Computed values

When Ba<sub>4</sub>HgSi [P2<sub>1</sub>/m] is calculated with GGA-PBEsol, the E<sub>form</sub> is -0.36 eV/atom.